DFT (r2SCAN) gives ThVS$_{3}$ [Pnma] a formation energy from the elements of -1.92 eV per atom.

HSEsol predicts that LiBaP [P$\bar{6}$m2] has a formation energy from the elements of -1.02 eV per atom.

r2SCAN+U+rVV10 predicts that AgMnFeCl$_{6}$ [R3] has a formation energy from the elements of -1.10 eV per atom.

r2SCAN+D4 gives S$_{4}$O$_{5}$F$_{8}$ [P1] a formation energy from the elements of -1.57 eV per atom.

DFT (r2SCAN) gives double perovskite Ba$_{2}$YSbO$_{6}$ a formation energy from the elements of -2.95 eV per atom.

DFT-PBEsol gives LiBO$_{2}$ [Cmc2$_{1}$] a formation energy from the elements of -2.42 eV per atom. As measured, LiBO2 (P21/c) has a formation enthalpy of -1032.2 kJ/mol (298.15 K).

DFT-PBEsol gives Cs$_{2}$Mn$_{5}$O$_{9}$ [P$\bar{3}$m1] a formation energy from the elements of -1.68 eV per atom.

r2SCANh gives Li$_{5}$CuO$_{3}$ [P2/m] a formation energy from the elements of -1.68 eV per atom.

DFT (r2SCAN) predicts that CsBF4 [I41/amd] has a formation energy from the elements of -3.26 eV per atom. As measured, CsBF4 (Pnma) has a formation enthalpy of -1887.8 kJ/mol (298 K).

r2SCAN+rVV10 predicts that NaInTe$_{2}$ [I4/mcm] has a formation energy from the elements of -0.73 eV per atom.

r2SCAN+rVV10 predicts that Mg$_{2}$GeTeBr$_{4}$ [P3m1] has a formation energy from the elements of -1.27 eV per atom.

DFT (r2SCAN) gives U3Pt3Ga8 [C2/m] a formation energy from the elements of -0.64 eV per atom.